Calculated properties

Co3Al (Pm-3m), (111) surface, 4.1 Å film by RPBE → electron work function 4.20 eV
molybdenum mononitride (P6₃/mmc, #194), W atom occupying a Mo lattice site (WMo) (site 2 of 2), 25% W by DFT-r2SCAN → lattice parameter a 2.846 Å, unit-cell parameter c 11.47 Å, average nearest-neighbor distance at the 6-coordinate dopant site 2.215 Å, relative change in mean atomic volume 0.305 %